DFT results

NpTi2O6 [C2/m] by DFT-HSE06 -> cutoff MFP giving half of the total lattice thermal conductivity at 300 K by the BTE with the HSE06 hybrid functional 46.2 nm, τ_4ph⁻¹/τ_tot⁻¹ for heat-carrying phonons at T = 300 K (HSE06, Boltzmann equation) 13.7 %